Calculated properties

## (11-20)-oriented hexagonal KVSe2 surface in #194, t_film = 5.2 Å
r²SCAN results
remark: doubtful: the cells may differ in a second way, such as a distortion that only some of them made, so their differences needn't come from the stated change
electron affinity: 3.47 eV

## orthorhombic YPdAl
PBEsol results
density of states within about 0.4 eV of the Fermi level: 0.529 states/eV per atom

## InGaSe2 in Pmma, sheet, 1 layer
r2SCAN+D4 results
hole mass (harmonic mean over directions): 3.620 m_e

## CaPtZn3 in Cmcm, (110) surface, 5.1 Å film
SOGGA results
remark: doubtful: it includes the strain energy of another functional's geometry
surface energy: 1.07 J/m2

## (100)-oriented monoclinic ScInZnSe3 surface in #11, t_film = 14.6 Å
HSE06 results
theoretical band gap: 1.78 eV

## orthorhombic Sc6Ir5Pt in #65
r²SCAN results
lattice constant a: 4.449 Å
lattice constant b: 13.35 Å
lattice constant c: 6.762 Å

## TiPd2Au4 in C2/m
EAM (force field) results
volume: 16.6 Å³/atom

## (010)-oriented monoclinic Mg2Zn3Al2 surface in #12, t_film = 10.2 Å
HSE12 results
work function: 4.19 eV

## triclinic SrAgAuSiTe3Se in #1
LDA results
electron effective mass: 0.40 m_e

## 3R-molybdenum disulfide
r2SCAN+D3(BJ)-ATM results
theoretical widest gap near the Fermi level: 1.038 eV
theoretical gap between filled and empty levels: 1.038 eV

## (110)-oriented cubic CuSnSb surface in #216, t_film = 4.6 Å
HISS results
work function: 4.73 eV

## Cu5In in P-62m, (10-10) surface, 7.9 Å film
r²SCAN results
theoretical band gap: 0.00 eV

## MgHgS2 in Pmc21
PBEsol+D3(BJ) results
remark: doubtful: it includes the strain energy of another functional's geometry
formation energy: -0.87 eV/atom

## Ti2GaN in R3m, (11-20) surface, 8.9 Å film
PBEsol results
work function: 3.26 eV

## tetragonal VPd9Sn2 in #123, silicon on the tin site (Si_Sn), 1 out of 4
r²SCAN results
lattice constant a: 3.940 Å
lattice constant c: 11.78 Å
mean distance from the doped site to its 12 nearest neighbours: 2.764 Å
change in volume per atom: -1.835 %

## (110)-oriented orthorhombic ScInMnSe3 surface in #63, t_film = 11.1 Å
PBEsol results
remark: not the ground state
magnetic moment: 0.79 μB/atom

## tetragonal ZrTaNb2 in #123
HSE06 results
density of states within about 0.4 eV of the Fermi level: 1.209 states/eV per atom

## Zr2TaRh in P4/mmm, (110) surface, 4.6 Å film
r2SCAN+rVV10 results
work function: 3.91 eV

## Ca2Au2Al in C2/c, (100) surface, 4.9 Å film
PBEsol results
surface energy: 0.77 J/m2

## (10-11)-oriented hexagonal TiIr3 surface in #194, t_film = 9.6 Å
r²SCAN results
mean distance to the nearest neighbour: 2.628 Å
distance between the film's outermost nuclei: 8.911 Å
shortest distance between two atoms: 2.594 Å

## CsZnBr3 in C2/m
PET-MAD-S 1.6 (machine-learned potential) results
shear modulus (Hill average): 4.78 GPa
Young's modulus (Hill average): 12.47 GPa
Poisson's ratio (Hill average): 0.304
longitudinal speed of sound in a polycrystal: 2.056 km/s
transverse speed of sound in a polycrystal: 1.092 km/s
elastic Debye temperature: 109.7 K

## La4SbAs2Te in P2/m
r²SCAN results
lattice constant a: 7.758 Å
lattice constant b: 4.477 Å
lattice constant c: 7.840 Å

## monoclinic SrAgBiSe3 in #11, neutral vacant selenium site (Va_Se) (next to 1 Ag, 2 Bi and 3 Sr), 24-atom cell, μi = μi(pure element)
r2SCAN+D3(BJ)-ATM results
formation energy: 2.19 eV

## Mg2AgInS4 in Cm
AM05 results
theoretical smallest direct gap: 0.761 eV